First-principles data

compound	symmetry	theory	result
Ag2F9Na2	C2/m, #12	r2SCAN	volume 12.7 Å³ per atom
double perovskite Ba2InO6Sb	-	HSE06	computed band gap 2.62 eV